DFT results

- SnHfO3 (space group No. 221), at 3 gigapascals: GLLB-SC CBM effective mass 0.31 m_e
- Hf3S4Se2 (space group No. 164): SevenNet-0+D3(BJ) (machine-learned potential) G_VRH 24.83 GPa, modulus of elasticity (Hill average) 62.36 GPa, elastic modulus C11 121.8 GPa, elastic modulus C12 36.36 GPa, elastic modulus C13 16.38 GPa, elastic modulus C33 47.97 GPa
- rock-salt BaTe (space group No. 225): r2SCAN calculated band gap Eg 2.00 eV
- NbAs (space group No. 225): LDA density ρ 7.987 g/cm^3, average distance from each atom to its closest neighbor 2.594 Å, lattice constant a 5.187 Å, mean As-site bond distance (CN = 6) 2.594 Å; vs experiment: NbAs (tetragonal, I41md): density = 7.93 g/cm³
- ordered PtNi3Ge0.5Si3.5 (space group No. 6), at 10 gigapascals: PET-OMAD-S (machine-learned potential) mean atomic volume 12.1 A^3/atom
- Mn2FeCo (space group No. 71), +2.4% isotropic strain within the (001) plane: revPBE magnetic moment 1.72 μ_B/atom
- rhombohedral BaTiO3 (space group R3m), +0.8% biaxial strain in the (10-10) plane: WC strain energy Es 1.257 meV/atom, mean in-plane stress (negative in compression) 1.950 GPa
- PdNiSi (space group No. 156): revTPSS D(E) averaged from about 0.2 eV below to about 0.2 eV above EF 0.415 states/eV per atom